We ran r2SCAN+rVV10 on a shorted capacitor of polar (Pca21) HfO2 (001) between Rh(111) electrodes (8 cation planes thick, fcc Rh strained to fit the film, abrupt single-domain model, polarization counted from cubic fluorite, at the interface that the polarization points away from) (remark: not checked against measurements; the electrode is strained by up to 5.8%) and found that its interfacial O–Rh contact density (O in the film, Rh in the electrode) is 12.7 per nm², its minimum distance between O in the film and Rh in the electrode is 2.01 Å, its average O(film)–Rh(electrode) bond length is 2.09 Å, its interfacial Hf–Rh contact density (Hf in the film, Rh in the electrode) is 22.9 per nm², its minimum distance between Hf in the film and Rh in the electrode is 2.89 Å and its average Hf(film)–Rh(electrode) bond length is 3.46 Å.